Calculated properties

RPBE on r2SCAN geometries predicts that P-for-Nb substitution in amorphous Ni₆₀Nb₄₀ (mean of the per-site values) (remark: not checked against measurements; a learned potential made the glass; only 2 sites gave a value; sites were chosen for an easy hop of the host's atom) has a ΔE‡ for the hop into a neighboring Nb vacancy of 0.28 eV.